Calculated properties

Crystal & System & Functional & Remark & Thermodynamic threshold energy at 0 K [eV] \\
\hline
the gas-phase dissociative ionization e⁻ + SiMe3(OH) → SiMe3⁺ + OH + 2 e⁻ & - & ωB97M-V//ωB97X-D3(BJ) & not checked against measurements & 11.70 \\
the gas-phase dissociative electron attachment e⁻ + MoEt → Mo⁻ + C2H5 & - & B2GP-PLYP-D3(BJ)//ωB97X-D3(BJ) & not checked against measurements & 1.35 \\
the gas-phase dissociative electron attachment e⁻ + GaMe(vinyl) → Ga(vinyl) + CH3⁻ & - & CCSD(T)//ωB97X-D3(BJ) & not checked against measurements & 1.30 \\
gas-phase dissociative ionization e⁻ + Al(MeCp)Me → AlMe + MeCp⁺ + 2 e⁻ & - & CCSD(T)//ωB97X-D3(BJ) & not checked against measurements; a ground state's spin is unsure & 9.99 \\
gas-phase dissociative ionization e⁻ + InMe2(vinyl) → InMe2 + C2H3⁺ + 2 e⁻ & - & ωB97M-V//ωB97X-D3(BJ) & not checked against measurements & 11.55 \\
gas-phase ion-pair formation e⁻ + GaMe(OH) → GaMe⁺ + OH⁻ + e⁻ & - & CCSD(T)//ωB97X-D3(BJ) & not checked against measurements & 9.01 \\
the gas-phase dissociative electron attachment e⁻ + Si2H6 → Si2H5⁻ + H & - & B2GP-PLYP-D3(BJ)//ωB97X-D3(BJ) & not checked against measurements & 2.01 \\
dissociative electron attachment to gas-phase CH3CF2CH3 forming CH3⁻ and CH3CF2 & parent molecule: 2,2-difluoropropane & PBE0-D3(BJ)//ωB97X-D3(BJ) & not checked against measurements & 3.97 \\